N substituting for O near the a-HfO₂/a-InGa₃Zn₂O₈ interface, 2.3 Å into the amorphous InGa3Zn2O8 from interface 1
functional: TASK
remark: one site in one model; includes a wider rearrangement of the stack; the same calculation in HSE06 missed its lab check
trap energy ET − EV for the +1/0 transition, with respect to the a-InGa₃Zn₂O₈ valence band: 1.17 eV
trap energy ET − EV for the 0/-1 transition, with respect to the a-InGa₃Zn₂O₈ valence band: 1.33 eV

N substituting for O near the a-Al₂O₃/a-InGa₃Zn₂O₈ interface, 1.1 Å into the amorphous InGa3Zn2O8 from interface 1, at a site bonded to 2 Ga + 1 In
functional: HISS
remark: one site in one model; a metastable level in HSE06; includes a wider rearrangement of the stack; not converged with the cell's size; the same calculation in HSE06 missed its lab check
trap energy ET − EV for the +1/0 transition, with respect to the a-InGa₃Zn₂O₈ valence band: 2.81 eV